Computed values

crystal  space group  case  functional  remark  result
Hf₂Nb₁₆C₁₅  P1, #1  closely spaced dopants  PET-OMAD-S (machine-learned potential)  -  interaction energy of the pair (negative for attraction) 0.071 eV
V₃Al₂C  P4₁32, #213  Pb on the Al site (Pb_{Al}), substituted fraction x = 1/8  HSE06  -  density of states within about 0.4 eV of the Fermi level 0.380 states/eV per atom
Co2Cu2Al  I4/mmm  (001) surface, 14.2 Å film  HSE06  doubtful  work function 4.35 eV
Ti₂ZnAl₃  P6₃/mmc, #194  -  vdW-DF2  -  density of states within about 0.4 eV of the Fermi level 0.700 states/eV per atom